{"compound": "trigonal Mg3SeS2", "space_group": "P-3m1", "method": "r²SCAN", "density [g/cm³]": 3.24, "energy above competing phases [meV/atom]": 16, "cohesive energy [eV/atom]": 3.85}
{"compound": "hexagonal Bi5MgLa3", "space_group": "P63/mcm", "method": "r2SCAN+rVV10", "energy of formation [eV/atom]": -0.9}
{"compound": "rhombohedral Mo2VTi2", "space_group": "R-3m", "system": "(10-11)-oriented surface", "method": "r²SCAN", "work function [eV]": 3.6}
{"compound": "monoclinic AgTl3Te2", "space_group": "P21/c", "system": "(1 1 0)-oriented surface", "method": "r2SCAN+rVV10", "surface energy [J/m2]": 0.3}
{"compound": "monoclinic ordered CuGaSe0.5S1.5", "space_group": "C2", "method": "r²SCAN", "electronic permittivity by r2SCAN": 7.87}
{"compound": "AgHg2AlSe4", "space_group": "I-42m", "method": "perturbation theory (r2SCAN)", "electronic permittivity, as AMSET was given it": 9.0}
{"compound": "Ti3Pt", "space_group": "Pm-3n", "method": "r²SCAN", "spin polarisation of the current, negative for the minority spin [%]": 14, "lowest plasma frequency of any direction [eV]": 3.15, "highest plasma frequency of any direction [eV]": 3.15, "resistivity times mean free path [10⁻¹⁶ Ω m²]": 15.3, "resistivity times mean free path, along the best axis [10⁻¹⁶ Ω m²]": 15.3, "resistivity times mean free path, along the worst axis [10⁻¹⁶ Ω m²]": 15.3}
{"compound": "rhombohedral TiGeO3", "space_group": "R-3", "method": "phonons at Γ and the response to a field (r2SCAN+rVV10)", "static permittivity, as AMSET was given it": 25.6, "polar phonon's effective energy [meV]": 77}
{"compound": "rhombohedral ScAs3S6", "space_group": "R-3", "method": "r2SCAN+rVV10", "energy of formation [eV/atom]": -0.6}
{"compound": "CdSeO4", "space_group": "Pmn21", "method": "r2SCAN+rVV10", "volume [Å³/atom]": 13}
{"compound": "monoclinic VHfO4", "space_group": "C2/m", "method": "Boltzmann equation in r2SCAN+U", "remark": "without scattering by spins", "ratio of the best direction's lattice thermal conductivity to the worst's at 300 K by the Boltzmann equation in r2SCAN+U": 1.75, "lattice thermal conductivity in its worst direction at 300 K by the Boltzmann equation in r2SCAN+U [W/(m K)]": 5.59, "mean lattice thermal conductivity at 300 K by the Boltzmann equation in r2SCAN+U [W/(m K)]": 7.46, "mean lattice thermal conductivity in r2SCAN+U at 300 K in grains of 20 nm [W/(m K)]": 2.98}
{"compound": "CuZn2InSe4", "space_group": "I-42m", "method": "AMSET (on HSE06's bands)", "mobility of electrons in the photodiode [cm²/(V s)]": 679.1, "mobility of holes in the photodiode [cm²/(V s)]": 50.6}
{"compound": "orthorhombic SrGe2O5", "space_group": "Cmce", "method": "HSE06", "theoretical band gap [eV]": 4.1}
{"compound": "rhombohedral Sc4BS3", "space_group": "R-3m", "system": "(01-18)-oriented surface", "method": "LDA", "work function [eV]": 3.6}
{"compound": "monoclinic Y2RaF8", "space_group": "C2/m", "method": "a fit to the RPA's screening (on r2SCAN's bands)", "inverse range of the screening [Å⁻¹]": 1.46}
{"compound": "tetragonal HgK2GeTe4", "space_group": "I-42m", "system": "(1 1 0)-oriented surface", "method": "r²SCAN", "surface energy [J/m2]": 0.2}
{"compound": "BaCdBi2", "space_group": "I4/mmm", "system": "(112) surface", "method": "r2SCAN+rVV10", "surface energy [J/m2]": 0.7}
{"compound": "orthorhombic Ga2Mn5Si", "space_group": "Cmcm", "system": "(0 0 1)-oriented surface", "method": "r²SCAN", "work function [eV]": 4.0}
{"compound": "monoclinic ScCu2YTe4", "space_group": "P2/m", "method": "HSE06", "lattice thermal conductivity along a at 300 K by the Boltzmann equation in HSE06 [W/(m K)]": 1.23, "lattice thermal conductivity along b at 300 K by the Boltzmann equation in HSE06 [W/(m K)]": 2.23, "lattice thermal conductivity along c at 300 K by the Boltzmann equation in HSE06 [W/(m K)]": 1.49, "free path beyond which half of the heat is carried at 300 K by the Boltzmann equation in HSE06 [nm]": 30.5, "mean lattice thermal conductivity with one isotope of each element at 300 K by the Boltzmann equation in HSE06 [W/(m K)]": 1.66, "share of the heat-carrying phonons' scattering that is by four-phonon collisions at 300 K by the Boltzmann equation in HSE06 [%]": 17.0}
{"compound": "orthorhombic GaY2Ge2", "space_group": "Immm", "method": "r²SCAN", "resistivity at 300 K of a square wire 8 nm wide in r2SCAN, with any correction for spin-orbit coupling [μΩ cm]": 30.1, "Drude lifetime of the electrons at 300 K in r2SCAN, with any correction for spin-orbit coupling [fs]": 7.5, "phonon-limited resistivity at 77 K by Ziman's formula in r2SCAN, with any correction for spin-orbit coupling [μΩ cm]": 5.94, "plasma energy in r2SCAN, with any correction for spin-orbit coupling [eV]": 4.42, "rise of the phonon-limited resistivity with temperature at 300 K in r2SCAN, with any correction for spin-orbit coupling [% per K]": 0.354, "ratio of the highest to the lowest resistivity by direction": 2.85}
{"compound": "cubic Co2FeSc", "space_group": "Fm-3m", "method": "Meep, on r2SCAN", "wire-grid extinction ratio at 248 nm [dB]": 32.4, "wire-grid transmittance at 248 nm [%]": 50}
{"compound": "monoclinic InSbS4", "space_group": "P2/m", "method": "HSEsol", "volume [Å³/atom]": 24}
{"compound": "LiBi", "space_group": "P4/mmm", "method": "r2SCAN+rVV10", "volume [Å³/atom]": 24}
{"compound": "tetragonal SnLaCa2N", "space_group": "P4/mmm", "method": "HSE06", "density [g/cm³]": 4.77, "energy above competing phases [meV/atom]": -76}
{"compound": "Heusler InHfAu2", "method": "r²SCAN", "energy of formation [eV/atom]": -0.4}
{"compound": "hexagonal VHfB4", "space_group": "P6/mmm", "method": "r²SCAN", "volume [Å³/atom]": 9}
{"compound": "tetragonal Sn2TiO6", "space_group": "P42/mnm", "method": "r2SCAN+U+rVV10", "Debye mean of the sound speeds [km/s]": 4.50, "highest sound speed in any direction [km/s]": 8.58, "lowest sound speed in any direction [km/s]": 2.60, "acoustic impedance of a polycrystal [MRayl]": 47.1, "least lattice thermal conductivity at 300 K by Cahill's model [W/(m K)]": 1.34}
{"compound": "orthorhombic Bi4Ba3Li4", "space_group": "Immm", "system": "(1 2 1)-oriented surface", "method": "learned potential, on a structure that it relaxed and DFT didn't", "adsorption energy of O by a learned potential, on a structure that it relaxed and DFT didn't [eV]": -0.57}
{"compound": "rhombohedral Zn7Sr2", "space_group": "R-3m", "method": "r²SCAN", "volume [Å³/atom]": 20}
{"compound": "alpha-Ti", "space_group": "P63/mmc", "method": "r²SCAN", "net moment [μB/atom]": 0.0}
{"compound": "monoclinic Pt2Rh5", "space_group": "C2/m", "system": "(3 1 -1)-oriented surface", "method": "r²SCAN", "work function [eV]": 5.3}
{"compound": "orthorhombic Y4BSe3", "space_group": "Cmmm", "method": "linear response in r2SCAN", "electron-phonon coupling λ": 0.25}